compound; space group; system; theory; remark; ¹⁷O isotropic hyperfine coupling constant [MHz]; ¹⁷O anisotropic HFCC A_aniso (A∥ = A_iso + 2A_aniso) [MHz]; ¹⁷O C_Q [MHz]; net unpaired spin inside the atomic Voronoi polyhedron [electrons]
α-Al2O3; R-3c; Ga on Al's site next to La on Al's site, charge -1, spin 1/2, about C1 symmetry, nucleus: O with 3 Al at 1.81 to 1.92 Å and 1 Ga at 1.98 Å, 1.98 Å from the atom with the most spin; PBEsol on HSE06 geometries; this charge is never the stable one; -150; -15.8; 1.79; 0.108